A Ga atom (bonded to 4 O; 3.87 Å from the defect) at interstitial H (charge -1; as H on metal; nearest metals Zn at 1.7 Å, In at 1.9 Å, Zn at 2.7 Å, In at 2.9 Å and Ga at 3.3 Å) in amorphous form of InGaZnO4 was studied in r²SCAN (remark: not checked against measurements; a learned potential made the glass; usually not the lowest form at this charge; includes a lasting rearrangement of the glass; without the cell's charged background, about 0.2 eV higher per unit of positive charge; with the core hole its sign may differ), where its ΔEB(Ga 1s, initial state) with respect to the pristine-film Ga average equals -0.32 eV and its Ga 1s binding energy shift in the initial-state approximation, relative to the same atom without the defect equals -0.06 eV.